| Compound | Case | Theory | Remark | Result |
|---|---|---|---|---|
| the gas-phase ligand exchange WF6 + GeH4 → WHF5 + GeH3F | - | ωB97X-D3(BJ) | - | Δ_rS(298 K, 1 bar) 51.5 J/(mol K); ΔZPE_rxn 2.2 kJ/mol |
| gas-phase proton-transfer reaction VOCl₃ + CH₃OH → VO(CH₃O)Cl₂ + HCl | - | ωB97X-D3(BJ) | - | Δ_rS(298 K, 1 bar) -11.4 J/(mol K); ΔZPE_rxn -9.5 kJ/mol |
| gas-phase reaction MoO2Br2 + SiH3NHSiH3 → MoO2(N(SiH3)2)Br + HBr | second reactant: a molecular model of an imide bridge; surface modeled: silicon nitride | ωB97X-D3(BJ) | - | Δ_rS(298 K, 1 bar) -19.7 J/(mol K) |
| gas-phase oxidative addition of SiH₂Cl₂ to IrCl₃ to form Ir(SiH₂Cl)Cl₄ | - | ωB97X-D3(BJ) | a species has a lower, rearranged form; an atom bridges the metal and another atom in the product | Δ_rS(298 K, 1 bar) -174.4 J/(mol K); ΔZPE_rxn 3.7 kJ/mol |
| gas-phase proton-transfer reaction SiHCl(NH₂)₂ + NH₃ → SiH(NH₂)₃ + HCl | - | ωB97X-D3(BJ) | - | Δ_rS(298 K, 1 bar) -12.0 J/(mol K); ΔZPE_rxn -7.5 kJ/mol |
| homogeneous gas reaction of Rh(CH₂CHCH₂)(CO)₂ with N₂O yielding RhO(CH₂CHCH₂)(CO)₂ and N₂ by transfer of an oxygen atom | - | ωB97X-D3(BJ) | a species has a lower, rearranged form | Δ_rS(298 K, 1 bar) 4.6 J/(mol K); ΔZPE_rxn -8.1 kJ/mol |
| gas-phase insertion Mo((CH3)3CN)2Cl2 + SiH2 → Mo((CH3)3CN)2(SiH2Cl)Cl | - | ωB97X-D3(BJ) | - | Δ_rS(298 K, 1 bar) -158.9 J/(mol K); ΔZPE_rxn 17.1 kJ/mol |
| gas-phase proton-transfer reaction Ga(CH₃)(NH₂)₂ + NH₃ → Ga(NH₂)₃ + CH₄ | - | ωB97X-D3(BJ) | - | Δ_rS(298 K, 1 bar) -9.0 J/(mol K); ΔZPE_rxn -0.5 kJ/mol |
| gas-phase ligand-exchange reaction SiH(OCH₃)₃ + BH₃ → SiH₂(OCH₃)₂ + BH₂OCH₃ | - | ωB97X-D3(BJ) | - | Δ_rS(298 K, 1 bar) 10.7 J/(mol K); ΔZPE_rxn 7.7 kJ/mol |
| gas-phase proton-transfer reaction WOFI₃ + HI → WOI₄ + HF | - | ωB97X-D3(BJ) | - | Δ_rS(298 K, 1 bar) -17.3 J/(mol K); ΔZPE_rxn 5.7 kJ/mol |
| the gas-phase reaction CoCp(CO) + Si(OH)3(Si(OH)3) → Co(Si(OH)3)2Cp(CO) | second reactant: a molecular model of an oxygen vacancy, which is an Si-Si bond; surface modeled: silica | ωB97X-D3(BJ) | - | Δ_rS(298 K, 1 bar) -232.7 J/(mol K); ΔZPE_rxn 16.3 kJ/mol |
| gas-phase abstraction Ru(PhEt)(chd) + F → Ru(cyclo[CH2CHCHCHCHCH])(PhEt) + HF | PhEt: ethylbenzene, chd: 1,3-cyclohexadiene | ωB97X-D3(BJ) | - | Δ_rS(298 K, 1 bar) 27.8 J/(mol K); ΔZPE_rxn -12.5 kJ/mol |
| gas-phase ligand-exchange reaction SiH₂ICH₂CH₃ + Zn(C₂H₅)₂ → SiH₂(CH₂CH₃)₂ + Zn(C₂H₅)I | - | ωB97X-D3(BJ) | - | Δ_rS(298 K, 1 bar) -18.2 J/(mol K); ΔZPE_rxn 3.3 kJ/mol |
| the gas-phase oxidative addition Pt(CH3)2(cod) + HBr → PtH(CH3)2(cod)Br | cod: 1,5-cyclooctadiene | ωB97X-D3(BJ) | the path may end in a higher isomer of the product | Δ_rS(298 K, 1 bar) -146.9 J/(mol K); ΔZPE_rxn 16.7 kJ/mol |
| gas-phase ligand exchange Ti(N(CH3)2)2Cl2 + BH3 → TiH(N(CH3)2)2Cl + BH2Cl | - | ωB97X-D3(BJ) | - | Δ_rS(298 K, 1 bar) 16.1 J/(mol K); ΔZPE_rxn -0.4 kJ/mol |
| gas-phase OA reaction Ir(hfac)(CO) + CH₃OH ⟶ IrH(CH₃O)(hfac)(CO) | hfac: hexafluoroacetylacetonate | ωB97X-D3(BJ) | - | Δ_rS(298 K, 1 bar) -168.4 J/(mol K); ΔZPE_rxn -0.8 kJ/mol |
| vapor-phase protolysis VOCl₃ + HN(CH₃)₂ -> VO(N(CH₃)₂)Cl₂ + HCl | - | ωB97X-D3(BJ) | - | Δ_rS(298 K, 1 bar) -17.7 J/(mol K); ΔZPE_rxn -12.0 kJ/mol |
| abstraction reaction Si(CH₃)₄ + CH₃ → Si(CH₂)(CH₃)₃ + CH₄ in the gas phase | - | ωB97X-D3(BJ) | - | Δ_rS(298 K, 1 bar) 23.7 J/(mol K); ΔZPE_rxn 3.5 kJ/mol |
| gas-phase protolysis Ir(acac)(CO)₂ + HBr → IrBr(CO)₂ + Hacac | Hacac: acetylacetone (enol), acac: acetylacetonate | ωB97X-D3(BJ) | - | Δ_rS(298 K, 1 bar) 57.8 J/(mol K); ΔZPE_rxn 9.3 kJ/mol |
| abstraction reaction InCl₃ + GeH₃ → InCl₂ + GeH₃Cl in the gas phase | - | ωB97X-D3(BJ) | - | Δ_rS(298 K, 1 bar) 9.6 J/(mol K); ΔZPE_rxn 7.9 kJ/mol |
| gas-phase ligand-exchange reaction Sc(CH₃)Br₂ + Al(CH₃)₃ → Sc(CH₃)₂Br + Al(CH₃)₂Br | - | ωB97X-D3(BJ) | - | Δ_rS(298 K, 1 bar) 19.0 J/(mol K); ΔZPE_rxn -3.5 kJ/mol |
| silyl-transfer reaction RhCl(PF₃)₂ + SiHCl₃ → Rh(SiCl₃)(PF₃)₂ + HCl in the gas phase | - | ωB97X-D3(BJ) | an atom bridges the metal and another atom in the product | Δ_rS(298 K, 1 bar) -22.6 J/(mol K); ΔZPE_rxn -7.8 kJ/mol |
| gas-phase protolysis TiCpCl3 + HCl → TiCl4 + CpH | - | ωB97X-D3(BJ) | - | Δ_rS(298 K, 1 bar) 11.2 J/(mol K); ΔZPE_rxn 5.5 kJ/mol |
| gas-phase proton-transfer reaction MoBr₄ + CH₃OH → Mo(CH₃O)Br₃ + HBr | - | ωB97X-D3(BJ) | - | Δ_rS(298 K, 1 bar) 12.1 J/(mol K); ΔZPE_rxn -11.4 kJ/mol |
| the gas-phase abstraction TaI5 + CH3 → TaI4 + CH3I | - | ωB97X-D3(BJ) | - | Δ_rS(298 K, 1 bar) 16.4 J/(mol K) |
| gas-phase proton-transfer reaction W(CH₃O)Cl₅ + CH₃OH → W(CH₃O)₂Cl₄ + HCl | - | ωB97X-D3(BJ) | - | Δ_rS(298 K, 1 bar) -32.1 J/(mol K); ΔZPE_rxn -7.8 kJ/mol |
| gas-phase ligand-exchange reaction MoBr₄ + SiH₂Cl₂ → MoHBr₃ + SiHBrCl₂ | - | ωB97X-D3(BJ) | - | Δ_rS(298 K, 1 bar) 24.0 J/(mol K); ΔZPE_rxn -2.8 kJ/mol |
| gas-phase insertion reaction of SiCl₂ with MoBr₄ giving Mo(SiBrCl₂)Br₃ | - | ωB97X-D3(BJ) | - | Δ_rS(298 K, 1 bar) -165.3 J/(mol K); ΔZPE_rxn 6.1 kJ/mol |
| the gas-phase protolysis Si(OCH3)2(OH)2 + H2O → Si(OCH3)(OH)3 + CH3OH | - | ωB97X-D3(BJ) | - | Δ_rS(298 K, 1 bar) 13.7 J/(mol K); ΔZPE_rxn 4.0 kJ/mol |
| gas-phase proton-transfer reaction Nb(OH)₃Cl₂ + H₂O → Nb(OH)₄Cl + HCl | - | ωB97X-D3(BJ) | - | Δ_rS(298 K, 1 bar) -9.7 J/(mol K); ΔZPE_rxn -7.3 kJ/mol |
| abstraction reaction RhH(PF₃)₄ + CH₃ → Rh(PF₃)₄ + CH₄ in the gas phase | - | ωB97X-D3(BJ) | - | Δ_rS(298 K, 1 bar) 9.9 J/(mol K); ΔZPE_rxn 17.1 kJ/mol |
| the gas-phase protolysis Rh(EtCp)(CO)2 + HCOOH → Rh(HCOO)(CO)2 + EtCpH | EtCpH: 1-ethylcyclopentadiene | ωB97X-D3(BJ) | - | Δ_rS(298 K, 1 bar) 4.4 J/(mol K); ΔZPE_rxn -1.5 kJ/mol |